Computed values

| Formula | Symmetry | Case | Functional | Result |
|---|---|---|---|---|
| 2H-YCuO2 | P63/mmc | +1.6% biaxial strain in the (10-10) plane | PET-OMat-S (machine-learned potential) | strain energy per atom 6.483 meV per atom; average in-plane stress (tensile positive) 4.016 GPa |
| NaCl-type magnesium selenide | - | +3.6% shear, axes [110] and [001] | r2SCAN | strain energy per atom 4.011 meV per atom; shear stress 1.763 GPa |
| wurtzite InN | P63mc | +1.8% shear strain between [1-100] and [11-20] | vdW-DF2 | strain energy per atom 0.922 meV per atom; shear stress 0.912 GPa |
| Al3NPAs | Imm2 | -2% biaxial strain in the (001) plane | PBEsol | strain energy per atom 6.271 meV per atom; average in-plane stress (tensile positive) -2.937 GPa |
| SnAgSb | F4̄3m | +0.75% strain applied along the [001] axis | PBEsol | strain energy per atom 0.090 meV per atom; longitudinal stress in uniaxial tension (+) or compression (−) 0.245 GPa |
| Ga₉NAs₈ | P31m | biaxially strained by +1.6% in the (101̄0) plane | GFN1-xTB (tight binding) | strain energy per atom 4.098 meV per atom; average in-plane stress (tensile positive) 1.804 GPa |
| ZrSSe | P2₁/m | ε_biax = +1.5% in the (100) plane, all other strains zero | PET-OMAD-S+D3(BJ) (machine-learned potential) | strain energy per atom 4.370 meV per atom; average in-plane stress (tensile positive) 2.131 GPa |
| bismuth selenide bromide | P6₃mc | ε_biax = +2.25% in the (0001) plane, all other strains zero | r2SCAN+D3(BJ)+SOC | strain energy per atom 7.078 meV per atom; average in-plane stress (tensile positive) 1.524 GPa |
| HfS3 | P21/m | +4.5% uniaxial strain along [010], other dimensions held | rVV10 | strain energy per atom 18.61 meV per atom; longitudinal stress in uniaxial tension (+) or compression (−) 6.050 GPa |
| CuAu-ordered CuAlSe2 | P-4m2 | +0.8% uniaxial strain along [110] | PET-MAD-S 1.6+D3(BJ) (machine-learned potential) | strain energy per atom 0.145 meV per atom; longitudinal stress in uniaxial tension (+) or compression (−) 0.305 GPa |
| PbGaIO₆ | P312 | ε_biax = +1% in the (0001) plane, all other strains zero | MACE-MPA-0 (machine-learned potential) | strain energy per atom 2.377 meV per atom; average in-plane stress (tensile positive) 2.562 GPa |
| Ca₅Sr₃As₄ | C2 | +2.25% shear, axes [010] and [001] | rev-vdW-DF2 | strain energy per atom 0.667 meV per atom; shear stress 0.414 GPa |